r²SCAN gives T′-phase La2CuO4 (-2.25% biaxial strain parallel to (100), zero out-of-plane strain) a mean distance to the nearest neighbour of 2.180 Å, a shortest distance from La to its first shell of neighbours of 2.341 Å and a longest distance from La to its first shell of neighbours of 2.349 Å. r²SCAN gives TiNb2Ga (P42/mmc) (at the lattice parameters of TiNb2Sn) a mean distance to the nearest neighbour of 2.694 Å and a mean distance from the Ga site to its 12 nearest neighbours of 2.953 Å. r²SCAN gives zincblende GaSb (F-43m) (+6.75% [110]/[001] shear strain) a mean distance to the nearest neighbour of 2.620 Å, a shortest distance from Ga to its first shell of neighbours of 2.620 Å and a longest distance from Ga to its first shell of neighbours of 2.697 Å. r²SCAN gives LaYCu2Ga2 (P-3m1) (at the lattice parameters of LaYCu2Si2) a mean distance to the nearest neighbour of 2.636 Å and a mean distance from the Ga site to its 3 nearest neighbours of 2.406 Å. PBEsol gives CeScSi (I4/mmm) (-3% biaxial strain parallel to (001), zero out-of-plane strain) a mean distance to the nearest neighbour of 2.862 Å, a shortest distance from Si to its first shell of neighbours of 2.790 Å and a longest distance from Si to its first shell of neighbours of 3.033 Å. PBEsol predicts that Rb2AgNbO4 (I-42m) (at the lattice parameters of Rb2KNbO4) has a mean distance to the nearest neighbour of 2.189 Å and a mean distance from the Ag site to its 4 nearest neighbours of 2.640 Å. r2SCAN+D3(BJ) gives GaCl3 (P-1) (P = 3 GPa) (remark: doubtful) a mean distance to the nearest neighbour of 2.142 Å, a shortest distance from Ga to its first shell of neighbours of 2.099 Å and a longest distance from Ga to its first shell of neighbours of 2.362 Å. r2SCAN+D3(BJ) predicts that ordered Zr0.25Ti0.75Te2 (R-3m) ([1-100] axis strained by -1.5%, remaining dimensions unchanged) has a mean distance to the nearest neighbour of 2.777 Å, a shortest distance from Te to its first shell of neighbours of 2.763 Å and a longest distance from Te to its first shell of neighbours of 2.861 Å. r²SCAN predicts that CsHgInBr6 (P312) (at the lattice parameters of CsHgInCl6) has a mean distance to the nearest neighbour of 2.746 Å and a mean distance from the Br site to its 2 nearest neighbours of 2.707 Å. PBEsol gives PdSnF6 (R-3m) (at the lattice parameters of PdPbF6) a mean distance to the nearest neighbour of 2.017 Å and a mean distance from the Sn site to its 12 nearest neighbours of 2.716 Å. HSE06+D3 predicts that 4H-SnS2 (P63mc) (+1.8% shear strain between [0001] and [1-100]) has a mean distance to the nearest neighbour of 2.556 Å, a shortest distance from Sn to its first shell of neighbours of 2.555 Å and a longest distance from Sn to its first shell of neighbours of 2.559 Å. r²SCAN predicts that Li6SbO5I (F-43m) (at the lattice parameters of Li6PO5I) has a mean distance to the nearest neighbour of 1.963 Å and a mean distance from the Sb site to its 4 nearest neighbours of 1.856 Å.